Computed values

optPBE-vdW predicts that Cu substituting for Mg (12-fold site) in Mg2Si (space group Pnma) (1 in 16) has a substitution energy of 0.3 eV.
r²SCAN+rVV10 predicts that the (10-10) surface of Hf2NiAsP (space group P63/mmc) (thickness t = 9.8 Å) has a vacuum work function of 4.0 eV.
GGA-PBEsol predicts that Ca8BiSbTe4Br2 (space group C222) has an absorption edge at α = 10 μm⁻¹ of 1.911 eV, a reflectance R at λ = 589 nm of 32.16 %, a refractive index at 589 nm of 3.435, an extinction coefficient κ (λ = 589 nm) of 0.764, a refractive index at 193 nm of 1.402 and an extinction coefficient κ (λ = 193 nm) of 1.835.
GGA-PBEsol predicts that Zr2TaFe (space group P4mm) has a ΔH_f of -0.1 eV/atom.